Computed values

Crystal & Symmetry & System & Theory & Remark & Result \\
\hline
cubic Si & Fd$\bar{3}$m, cubic & interstitial Al at the Frank partial of vacancy type, Burgers vector 1/3⟨111⟩, line along ⟨110⟩, fault plane (111), core structure: 5/7 ring, with every atom fourfold, one defect per 15.4 Å of line & r2SCAN meta-GGA & this method missed its lab check & binding energy to the dislocation (positive = attractive) for a mid-gap Fermi level, charge state 0 at the core and +1 in the bulk 1.59 eV; E$_b$ to the dislocation (q = +1, E$_b$ > 0 attractive) 1.45 eV \\
SiC & P63mc & interstitial Na at the Si core of the basal 30° Shockley partial, 4H polytype, Burgers vector 1/3⟨1-100⟩, line along ⟨11-20⟩, glide plane (0001), core structure: glide set, with its core atoms paired along the line, one defect per 12.3 Å of line & r2SCAN meta-GGA & this method missed its lab check in Si & E$_b$ to the dislocation (q = +1, E$_b$ > 0 attractive) 2.63 eV \\
hexagonal GaN & P6$_3$mc, hexagonal & O substituting for N at a c-type threading screw dislocation (TSD), [0001] Burgers vector, [0001] line, energetically preferred core among those found, defect–defect distance along the line 10.4 Å & HSE06 on r2SCAN geometries & the same calculation in r2SCAN missed its lab check in Si & E$_b$ to the dislocation (q = +1, E$_b$ > 0 attractive) 1.22 eV \\
cubic AsGa & F$\bar{4}$3m, cubic & gallium on the arsenic sublattice at the As-core 90° Shockley partial dislocation, Burgers vector 1/6⟨112⟩, line along ⟨110⟩, glide plane (111), core structure: glide set, with the double-period reconstruction, one defect per 16.0 Å of line & r2SCAN meta-GGA & this method missed its lab check in Si; includes the potential of a charged line, which depends on the cell & segregation energy to the dislocation with E$_F$ at VBM + 0.2 eV, sign chosen so that positive means attraction 1.67 eV; segregation energy to the dislocation with E$_F$ at VBM + 0.82 eV, sign chosen so that positive means attraction 1.87 eV \\